Relaxed structures from a DFT study of a free-standing (100) film of 6 cation layers cut from antipolar orthorhombic (Pbca) ZrO2; indexed on a 10.1 × 5.3 × 5.1 Å cell, at +1.5% biaxial strain, bare

They can include metastable forms, forms that only their symmetry keeps from distorting, and reference structures, such as a clean host or a free molecule. Many lattices were held, and may come from another functional. Learned potentials proposed many of the starting structures, and made any amorphous part.

A film (24 O and 12 Zr atoms), relaxed in r2SCAN+rVV10:
36
Lattice="5.1616 0 0 0 5.3416 0 0 0 28.3" pbc="T T F"
O 4.785 3.577 7.023
O 2.204 4.433 7.023
Zr 3.152 3.037 8.031
Zr 0.571 4.974 8.031
O 4.456 1.252 8.798
O 1.875 1.417 8.798
O 1.747 3.967 9.466
O 4.328 4.043 9.467
Zr 3.078 0.262 10.237
Zr 0.497 2.407 10.237
O 1.221 0.761 11.221
O 3.802 1.908 11.221
O 0.6 3.42 12.045
O 3.181 4.591 12.045
Zr 3.901 2.905 13.026
Zr 1.32 5.106 13.026
O 0.045 1.278 13.881
O 2.626 1.391 13.881
O 2.533 3.949 14.419
O 5.114 4.062 14.419
Zr 3.84 0.234 15.274
Zr 1.259 2.435 15.274
O 1.979 0.749 16.255
O 4.56 1.92 16.255
O 1.358 3.432 17.079
O 3.939 4.579 17.079
Zr 4.663 2.933 18.063
Zr 2.082 5.078 18.062
O 0.832 1.296 18.833
O 3.413 1.372 18.834
O 3.285 3.923 19.502
O 0.704 4.088 19.501
Zr 4.589 0.366 20.269
Zr 2.008 2.303 20.268
O 2.957 0.906 21.277
O 0.376 1.763 21.277

A film (24 O and 12 Zr atoms), relaxed in r2SCAN+rVV10:
36
Lattice="5.1616 0 0 0 5.3416 0 0 0 29.2" pbc="T T F"
O 3.003 2.352 6.997
O 0.423 5.025 6.999
Zr 4.355 0.976 7.834
Zr 1.774 3.645 7.832
O 0.284 2.515 8.641
O 2.867 5.181 8.637
O 5.121 0.247 9.735
O 2.543 2.912 9.732
Zr 1.029 1.762 10.574
Zr 3.61 4.43 10.57
O 2.504 0.571 11.429
O 5.089 3.25 11.435
O 0.119 0.865 12.385
O 2.697 3.528 12.38
Zr 1.605 5.016 13.249
Zr 4.187 2.35 13.255
O 2.685 1.181 14.123
O 0.101 3.861 14.13
O 5.054 1.491 15.077
O 2.477 4.152 15.071
Zr 3.553 0.321 15.946
Zr 0.972 2.997 15.951
O 2.458 1.806 16.816
O 5.041 4.485 16.821
O 0.072 2.1 17.771
O 2.648 4.762 17.764
Zr 1.547 0.908 18.626
Zr 4.128 3.582 18.63
O 2.616 2.423 19.465
O 0.033 5.1 19.468
O 2.292 0.155 20.559
O 4.871 2.831 20.563
Zr 3.383 1.694 21.366
Zr 0.802 4.366 21.368
O 4.735 0.318 22.203
O 2.154 2.986 22.201
